First-principles data

| Crystal | Space group | System | Theory | Remark | Formation energy [eV] |
|---|---|---|---|---|---|
| In$_3$Ga$_5$Se$_6$S$_2$ | P3m1 | neutral Ga vacancy defect (Vac$_{\mathrm{Ga}}$) (site 5 of 5), relative to the pure elements, supercell of 48 atoms | optB88-vdW | doubtful: it includes the strain energy of another functional's geometry | 2.56 |